{"compound": "Rh thermal ALD on Rh(100) (precursor: Rh(C5H5)(C2H4)2, reactant: O3)", "system": "doses: 10 Pa for 2 s then 100 Pa for 10 s, with 5 s purges", "method": "a mean-field microkinetic model on r2SCAN+rVV10//rev-vdW-DF2 (worse than guessing on published processes)", "remark": "this model missed its lab check; the precursor already loosens a ligand as it lands; the model has no sink for the precursor's carbon, so any that stays limits growth; saturation is unsure, as dense layers rebuild the surface; no growth of Rh, with solid RhO2 favoured; that may be false, as this functional puts deposition too far uphill", "net growth per cycle of rhodium at a deposition temperature of 100 °C [atoms/nm²]": 0.00}
{"compound": "thermal ALD of Pt on Pt(111) from Pt(CH3)2(CO)2, then H2O2", "system": "doses: 10 Pa for 2 s then 100 Pa for 10 s, with 5 s purges", "method": "a mean-field microkinetic model on rev-vdW-DF2 (worse than guessing on published processes)", "remark": "this model missed its lab check; the model has no sink for the precursor's carbon, so any that stays limits growth; no sign that the precursor is stable; saturation is unsure, as dense layers rebuild the surface; the precursor may go on decomposing, so the real window may end far lower; the film may be impure", "highest temperature of the ALD window, scanned from 50 to 400 °C [°C]": 400}
{"compound": "TiI4···PH3 precursor complex on the gas-phase protolysis pathway to Ti(PH2)I3 + HI", "system": "spin multiplicity 1", "method": "r2SCAN-D4//ωB97X-D3(BJ)", "remark": "not checked against measurements", "enthalpy change from the free reactants at 298 K [kJ mol⁻¹]": -23.5}
{"compound": "two-dimensional WSe2 monolayer", "system": "one impact of a neutral 5 eV H atom, normal incidence, on a line 0.51 Å from Se at the top and 1.48 Å from W 1.7 Å below the top, slab at 0 K, depth measured down from the highest host atom, negative above it", "method": "r2SCAN molecular dynamics", "remark": "one trajectory, not a mean", "projectile–nearest-atom separation at 11.4 fs [Å]": 1.88, "projectile–nearest-atom separation at 13.5 fs [Å]": 1.81, "projectile–nearest-atom separation at 17.6 fs [Å]": 1.80, "projectile–nearest-atom separation at 21.7 fs [Å]": 2.54, "projectile–nearest-atom separation at 25.8 fs [Å]": 2.94, "projectile–nearest-atom separation at 29.9 fs [Å]": 3.23}
{"compound": "H2* → 2 H* on Me-amd-precovered Ru(10-15) (2.4 Me-amd nm⁻²)", "system": "1.69 nm² cell, Me-amd: N,N'-dimethylacetamidinate", "method": "harmonic transition-state theory on RPBE//rev-vdW-DF2", "log10 of the site-normalized backward rate constant in s⁻¹ at unit coverages, 300 °C": 1.6}
{"compound": "diamond cubic Si", "space_group": "Fd-3m, No. 227", "system": "pair made of a Ge substitutional and interstitial Si, spin magnetic moments of 1 and 0 μB in charge states +1 and 0, respectively, metastable in charge state +1", "method": "HISS + one-dimensional multiphonon theory with HSE06 coupling", "remark": "it has rearranged away from the named sites; one charge is never the lowest (negative U); from an extrapolated curve; such values missed their lab check badly, and real capture can be far faster", "hole-capture cross section of the 0 charge state at room temperature, direct multiphonon process [cm²]": 2e-15}
{"compound": "bilayer of MoSiGeN4 (N-Ge-N-Mo-N-Si-N from the bottom) on WSi2N4 midway between AbBcBbA BcCaCcB and AbBcBbA CaAbAaC stacking", "system": "stacking sequence read from the bottom up, capital letters denote anions, lattice-matched by strain", "method": "HSE06-D3(BJ) on r2SCAN+rVV10 geometries", "remark": "not checked against measurements; sensitive to the layer spacing, which this method didn't relax", "energy relative to AbBcBbA BcCaCcB stacking [meV per unit cell]": 22.67}
{"compound": "wurtzite AlN", "system": "substitutional C impurity at the Al site, spin magnetic moments of 1 and 0 μB in charge states -2 and -3, respectively, metastable in charge state -3", "method": "HISS", "remark": "it has rearranged away from the named sites; one charge is never the lowest (negative U); one vibration describes it poorly; such values missed their lab check", "S_HR in charge state -2, from the geometry of charge state -3": 18, "effective phonon frequency ħΩ for charge state -2 in the -2/-3 configuration coordinate diagram [meV]": 74, "S_HR in charge state -3, from the geometry of charge state -2": 41, "effective phonon frequency ħΩ for charge state -3 in the -2/-3 configuration coordinate diagram [meV]": 50, "luminescence band width at 0 K for capture of a hole by the defect with charge -3 [eV]": 0.44}
{"compound": "second intermediate in the aqueous cleavage of the Ge-N bond of GeF3-NH2 (a cluster model of the oxidised surface of a nitride of Ge) by H3PO4", "system": "3 further explicit waters, etchant at 1 mol/L, associative path; at this point: adduct", "method": "B3LYP-D4/C-PCM", "germanium–nitrogen separation along the bond to the leaving group [Å]": 1.985}
{"compound": "hydroxylated α-Al2O3(0001), with 15.3 bridging OH per nm², then modified (OH replaced by Cl: 0.7 per nm²)", "system": "recoil ejection of Cl from the surface, 1.37 nm² slab at 0 K, outermost Cl launched along the outward normal, 1 bond to substrate Al", "method": "HSE06 on r2SCAN geometries", "remark": "not checked against measurements", "E_removal (neutral Cl to infinite separation, unrelaxed) [eV]": 5.17}
{"compound": "Al(C2H5)2(dmap) adsorbed on Al-terminated Ni2Al3(10-11)", "system": "dmap: 1-dimethylamino-2-propoxide", "method": "r2SCAN+rVV10//rev-vdW-DF2", "remark": "the same calculation in rev-vdW-DF2 missed its lab check", "energy of adsorption (negative = exothermic) [eV]": -2.06, "formation energy (reference states: Al(s), CH4(g), H2O(g), NH3(g), H2(g)) [eV]": 4.52}
{"compound": "gas-phase dissociative ionization e⁻ + P(NH2)(OtBu)2 → P(NH2)(OtBu)⁺ + OtBu + 2 e⁻", "method": "r2SCAN-D4//ωB97X-D3(BJ)", "remark": "not checked against measurements", "thermodynamic threshold (T = 0 K) [eV]": 9.52}
{"compound": "hydrogen-covered germanium (001) 2×1 surface", "system": "reaction H* + H* → H2(g) (recombinative desorption) at facing atoms of two dimer rows (Ge-H and Ge-H), A = 2.56 nm² per surface cell", "method": "HSE06-D3(BJ)//r2SCAN+rVV10 with a ωB97M-V cluster correction", "remark": "r2SCAN+rVV10 missed its lab check on barriers", "forward reaction barrier, E_a,fwd [eV]": 2.73}
{"compound": "α-quartz SiO2", "space_group": "P3221", "system": "Bi on Si's site, charge 0, spin 1/2, about C1 symmetry, nucleus: Si with 4 O at 1.59 to 1.63 Å, 1.62 Å from the atom with the most spin", "method": "PBEsol on HSE06 geometries", "remark": "the isotropic part lacks core polarization", "isotropic ²⁹Si hyperfine parameter A_iso [MHz]": 6.14, "A_dip(²⁹Si) (A∥ = A_iso + 2A_dip) [MHz]": -1.15}
{"compound": "orthorhombic YF3", "system": "substitutional C impurity at the Y site", "method": "r2SCAN with HSE06 band edges", "remark": "an unsure finite-size correction; the host's gap may be too narrow; this method missed its lab check", "triple acceptor level (-2/-3) above E_v [eV]": 6.96, "triple acceptor level (-2/-3) below E_c [eV]": 3.30, "transition level (-3/-4) above E_v [eV]": 8.22, "transition level (-3/-4) below E_c [eV]": 2.04, "transition level (-4/-5) above E_v [eV]": 8.59, "transition level (-4/-5) below E_c [eV]": 1.66}
{"compound": "the aqueous cleavage of the Si-P bond of SiF3-PH2 (a cluster model of phosphorus-doped silicon) by OH⁻", "system": "3 further explicit waters, etchant at 1 mol/L, associative path", "method": "DLPNO-CCSD(T)/CBS//B3LYP-D4 plus ωB97M-V/SMD solvation", "remark": "this method missed its lab check; the change with temperature is unreliable", "log10 k (Eyring, per bond, k in s⁻¹, 80 °C, 1 M etchant)": 5.2}
{"compound": "SiO2 on Si0.75Ge0.25(110) strained to Si", "system": "Si atom (bonded to 1 O at 1.64 Å, 1 N at 1.82 Å and 2 Si at 2.43 to 2.47 Å; bonded to the added N; 0.8 Å into the Si0.75Ge0.25 from the interface) at a Si dangling bond (backed by three Si, a centre of the Pb family) with N in place of the Si (charge 0; 1.2 Å into the Si0.75Ge0.25 from the interface) in a stack", "method": "HSE06", "remark": "one small model of the interface", "ground-state intrinsic atomic orbital charge q_IAO of Si [e]": 0.92}
{"compound": "clean InP(111)A-2×2", "system": "reaction SiH4(g) → SiH3* + H* (dissociative adsorption; SiH3 goes to the P atom and H to the In atom) at two bonded surface atoms (bare In and bare P), 1.80 nm² cell", "method": "rev-vdW-DF2//r2SCAN+rVV10", "remark": "not checked against measurements", "adsorption energy of the reactant before it reacts (negative values mean binding) [eV]": -0.20, "reaction energy relative to the separated reactants [eV]": 0.07, "reaction energy relative to the separated reactants, product at the best site found [eV]": -0.29}
{"compound": "zinc-blende GeSi", "space_group": "F-43m", "system": "Cr on Ge's site, ordered model, charge -1, 3 unpaired electrons", "method": "r2SCAN + T-matrix", "remark": "not checked against measurements; leaves out scattering by the defect's spin or reorientation; rough, as its electronic state depends on the k-points; the real, disordered material conducts heat much less well", "first (lowest) phonon-scattering resonance frequency, from phase shifts, whether sharp or broad [THz]": 1.1}
{"compound": "fluorinated m-HfO2(-111) slab with 18.3 F atoms per nm² of surface", "system": "C atom (bonded to 2 C and F; one of 2 alike) of intact adsorbed hexafluorobutadiene, surface coverage 0.76 nm⁻²", "method": "r2SCAN ΔSCF on r2SCAN+rVV10 geometries", "remark": "not checked against measurements; the surface is metastable, as it has a lower form", "C 1s binding energy shift with respect to C bonded to 2 C and F in the free C4F6 molecule [eV]": -0.56, "initial-state part of the C 1s shift (relative to C bonded to 2 C and F in gaseous C4F6) [eV]": 0.37, "final-state (screening) part of the C 1s shift (relative to C bonded to 2 C and F in gaseous C4F6) [eV]": -0.93}
{"compound": "Mg-substituted polar orthorhombic HfO2 with Mg on 6.25% of cation sites and 3.12% of the O sites vacant to compensate it", "system": "(001) film, -2% biaxial strain, Hf30Mg2O62 SQS cell, single domain, axis 1 = long axis, axis 3 ∥ P (fluorite reference)", "method": "PBEsol", "remark": "not checked against measurements", "stiffness coefficient C11 [GPa]": 385, "stiffness coefficient C22 [GPa]": 390, "stiffness coefficient C33 [GPa]": 415, "stiffness coefficient C23 [GPa]": 150, "stiffness coefficient C13 [GPa]": 124, "stiffness coefficient C12 [GPa]": 186}
{"compound": "amorphous gallium zinc oxide with an atomic Ga:Zn ratio of 1:5", "system": "Zn atom (bonded to 4 O; 3.98 Å from the defect) at an O vacancy (charge 0; the missing O was bonded to 2 Ga and 1 Zn; nearest metals Ga at 1.6 Å, Ga at 1.8 Å, Zn at 2.5 Å, Zn at 3.0 Å and Zn at 3.4 Å)", "method": "r²SCAN", "remark": "not checked against measurements; a learned potential made the glass; with the core hole its sign may differ", "initial-state contribution to the Zn 1s binding energy shift from the average over Zn atoms in the defect-free film [eV]": 0.17, "Zn 1s binding energy shift in the initial-state approximation, relative to the same atom without the defect [eV]": -0.01}
{"compound": "bixbyite In2O3", "space_group": "Ia-3", "system": "Mo on In's site next to a vacancy of In, charge +1, spin 1/2, on the In site with 6 O at a mean 2.18 Å and the In site with 6 O at a mean 2.19 Å, about C1 symmetry, nucleus: O with 4 In at 2.16 to 2.22 Å, 2.66 Å from the atom with the most spin", "method": "r2SCAN on HSE06 geometries", "remark": "this charge is never the stable one", "∫(ρ↑ − ρ↓) dV over the atom's Voronoi cell [electrons]": 0.075}
{"compound": "gaseous ScCl3(PMe3)", "system": "name: trichloro(trimethylphosphine)scandium", "method": "binary-encounter-Bethe (BEB) theory on G0W0 levels//ωB97X-D3(BJ)", "remark": "not checked against measurements", "total EI cross section (100 eV) [Å²]": 25.8, "total EI cross section (200 eV) [Å²]": 19.9, "total EI cross section (500 eV) [Å²]": 11.4, "total EI cross section (1000 eV) [Å²]": 6.86}